| crystal | system | method | remark | result |
|---|---|---|---|---|
| RuF adsorbate on Ru(0001) | - | rev-vdW-DF2 | this method missed its lab check | formation energy relative to Ru(s), HF(g) and H2(g) 0.25 eV |
| CH3NC(CH3)(O)NCH3 adsorbate on Ir(111) | - | rev-vdW-DF2 | this method missed its lab check | ΔE_form (ref. CH4(g), NH3(g), H2O(g), H2(g)) 4.02 eV |
| adsorbed cyclo[C(CHCH2)CHCHCHCH] on the Ni-terminated δ-Ni2Si(100) surface (axes b < a < c) | - | optB88-vdW//rev-vdW-DF2 | the same calculation in rev-vdW-DF2 missed its lab check | formation energy referenced to gas-phase CH4 and H2 6.05 eV |
| vacant O site in low-density amorphous InGaZnO4 (mass density 5.53 g/cm³) | mean over 3 sites with 3 In + 1 Ga around the O site, Fermi level at the conduction band minimum, against ½O2 | HSE06 | a learned potential made the glass; not checked against measurements; some of its traps are shallow in r2SCAN, and may ionise in a larger cell | E_f (q = 0) 3.02 eV |
| oxygen interstitial defect in amorphous In-Ga-Zn oxide of metal composition In:Ga:Zn = 5:1:6 | at a site where it rests at charge 0 as a peroxide ion, with O bonded to Zn at 2.05 Å, Zn at 2.16 Å, In at 2.22 Å, and O bonded to Zn at 1.94 Å, Zn at 2.24 Å, In at 2.32 Å, Zn at 2.46 Å, Fermi level at the conduction band minimum, against ½O2 | HSE06 | a learned potential made the glass; not checked against measurements, and a related check on crystals missed; one site in one model | E_f (q = 0) 0.97 eV; E_f (q = -2) -0.39 eV |
| adsorbed CH3O on Si-terminated NiSi2(111) | - | r²SCAN+rVV10//rev-vdW-DF2 | the same calculation in rev-vdW-DF2 missed its lab check | formation energy E_f with respect to gaseous CH4, H2O and H2 -0.17 eV |
| CHOH adsorbate on Mo(321) | - | optB88-vdW//rev-vdW-DF2 | the same calculation in rev-vdW-DF2 missed its lab check | formation energy E_f with respect to gaseous CH4, H2O and H2 0.93 eV |
| CHCHCHCHCHC adsorbed on Si-terminated C49-TiSi2(021) (axes a < c < b) | - | optB88-vdW//rev-vdW-DF2 | the same calculation in rev-vdW-DF2 missed its lab check | formation energy referenced to gas-phase CH4 and H2 6.28 eV |